Simulation summary

MoO3·H2O (C2) | r²SCAN+rVV10, at 0 K, by one route | spontaneous polarisation: 36.1 μC/cm²
Sn3Sr2Li (Pmmn) | r²SCAN+rVV10 | energy above competing phases: 11 meV/atom | states at Fermi level: 0.30 per eV per atom
LiGe2P3 (Imm2) | HSE06+D3 | volume: 19.4 Å³/atom
CaZrN2 (I41/amd) | HSE06 | calculated least direct gap: 0.94 eV
TlBiSe2 (R-3m) | r²SCAN, of the electrons alone, at long wavelengths | birefringence: 0.115 | refractive index: 4.080
Bi4Na5 (I4/mmm) | r²SCAN+rVV10 | magnetic moment: 0.00 μB/atom
PdAc2BaO5 (P4/mbm) | r²SCAN | calculated band gap: 2.79 eV
BiNH2S (Immm) | derived from G₀W₀@r²SCAN (with r²SCAN's spin-orbit coupling added) | calculated mismatch between 0.95 eV and the gap by G0W0 with spin-orbit coupling: 0.24 eV
half-Heusler NiMgSb, wavelength: 250, thickness: 10 | PBEsol, for the best-conducting or the mean polarisation (remark: above a zero of ε1 at 1.64 eV that is too damped to count) | energy of the lowest plasmon for the best-conducting or the mean polarisation: 15.17 eV
SrZn2O3 (Immm) | r²SCAN | volume: 12.3 Å³/atom
SrLiBr3 (P63/mmc) | a symmetry test for piezoelectricity | size of the longitudinal piezoelectric coefficient d along c: 0.0 pC/N | largest coupling of a longitudinal thickness vibration: 0.0 % | largest longitudinal piezoelectric strain coefficient: 0.0 pC/N | largest longitudinal piezoelectric stress coefficient: 0.00 C/m² | largest transverse coefficient e31,f of a clamped film: 0.00 C/m² | largest longitudinal piezoelectric voltage coefficient: 0 mV m/N
TaPt2 (Immm) | r²SCAN+rVV10 | magnetic moment: 0.00 μB/atom
In3TlCu (P4/nmm) | r²SCAN | density: 8.40 g/cm³ | energy above competing phases: 35 meV/atom | cohesive energy: 2.65 eV/atom | states at Fermi level: 0.33 per eV per atom
Ba3SeS2 (P-3m1) | r²SCAN | calculated band gap: 2.45 eV
Y3C (C2/m) | r²SCAN+rVV10 | volume: 25.8 Å³/atom
LuRbCs2F6 (Fm-3m) | r²SCAN, of the electrons alone, at long wavelengths | refractive index: 1.463 | birefringence: 0.000
AlInCdTe4 (I-4) | HSE06 | calculated least direct gap: 2.14 eV
AlTc3WB4 (Imm2) | a learned potential, which relaxed it where DFT didn't | volume, as a learned potential alone relaxes it: 10.24 Å³ per atom | formation energy, as a learned potential alone relaxes it: -0.380 eV per atom | energy above rivals, as a learned potential alone relaxes it: 43 meV per atom
NiCa2Se (Cmcm) | r²SCAN | formation energy: -1.14 eV/atom
Ta4In9F24 (P-1), wavelength: 633, thickness: 10 | r²SCAN+rVV10 | contrast of the reflectance between polarisations at 633 nm: 23 points
ZnGeSbP (Cc) | r²SCAN+rVV10 | mean mass of the heavier carrier: 0.27 mₑ
Mo3Te2O15 (Cc) | r²SCAN | electronic permittivity: 5.51 | lowest optical vibration: 80 cm⁻¹ | largest principal Born charge of Mo: 8.62 e | largest principal refractive index: 2.43
AgBiI4 (P2/m) | r²SCAN+D4 | magnetic moment: 0.00 μB/atom
MgLi4P2 (Pmm2) | r²SCAN | hole mass in the lightest direction: 0.30 mₑ | hole mass in the heaviest direction: 3.89 mₑ | density-of-states mass of the holes: 1.33 mₑ | holes' distance to the next band at their edge: 0.10 eV | holes' least distance to the next band, among the states near their edge: 0.04 eV | distance from the holes' edge to the other spin's: 0.00 eV